DFT results

Crystal, Space group, Case, Method, Remark, Result, measured
FeZn, Pm-3m, -, DFT-LDA, -, net magnetization 0.86 Bohr magnetons per atom, -
KAgAu2Se2, "C2/m, monoclinic", -, HLE16, -, directional harmonic mean hole mass ⟨1/m_h*⟩⁻¹ 0.835 mₑ, -
Cd4SSe2Te, Pmm2, -, optB86b-vdW, -, electron effective mass 0.05 mₑ, -
Cd2SnS2Te, P3m1, on the lattice of Pb2SnS2Te, DFT (r2SCAN), -, lowest zone-centre optic mode frequency (negative when imaginary) 14.91 cm^-1, -
CrSi2, P6422, -, LAK, doubtful: it includes the strain energy of another functional's geometry, heat of formation -0.06 eV atom⁻¹, "formation enthalpy -80 kJ/mol, or -0.276 eV/atom (298 K)"
ScTi2InN, "P4/mmm, tetragonal", -, DFT (PBEsol), -, average volume per atom 15.2 A^3/atom, -
Zr2AuCu, "I4/mmm, tetragonal", -, DFT (PBEsol), -, crystal density 10.36 g/cm^3; average nearest-neighbour interatomic distance 2.911 Å; lattice parameter a 4.195 Å; length of lattice vector c 8.073 Å; ⟨d⟩ from the Cu site to its 12 NNs 2.929 Å, -
Mg5STe4, "I-4m2, tetragonal", -, DFT (PBEsol), without LO-TO splitting, top zone-centre optical mode 307 cm^-1, -
AgTlSnF6, "P312, trigonal", -, DFT (r2SCAN), -, heat of formation -2.24 eV atom⁻¹, -
stannite Ag2CdSnS4, -, -, DFT (PBEsol), -, heat of formation -0.36 eV atom⁻¹, "Ag2CdSnS4 (phase not stated): formation enthalpy -383.3 kJ/mol, or -0.4966 eV/atom (298 K)"
Y2O2Te, "I4/mmm, tetragonal", "uniaxial ε_[100] = +1.6%, ε_⊥ = 0", DFT (PBEsol), -, E_strain 2.727 meV atom⁻¹; uniaxial stress (tension positive) 3.020 GPa, -
Zr3FeRh2, "P4/mmm, tetragonal", -, HSE03, -, electronic DOS in a window of about ±0.2 eV centered on the Fermi energy 0.589 states/eV per atom; spin polarization ratio near the Fermi energy 10.98 %; largest local magnetic moment (spin contribution) 2.885 Bohr magnetons, -
BaCa2SeO6, "R-3, rhombohedral", -, r2SCAN+D4, -, mean electronic dielectric constant ε_∞ 3.559; directionally averaged long-wavelength refractive index 1.887; birefringence Δn (n_e − n_o) -0.014, -
Ca4TeSI2, "P2/m, monoclinic", -, DFT (r2SCAN), -, electronic DOS in a window of about ±0.2 eV centered on the Fermi energy 0.441 states/eV per atom, -
Zr2Ir3Al2, "R-3m, rhombohedral", -, DFT (r2SCAN), -, average volume per atom 17.4 A^3/atom, -
Sb2Se, P4/nmm, -, r2SCAN+rVV10, -, average volume per atom 28.3 A^3/atom, -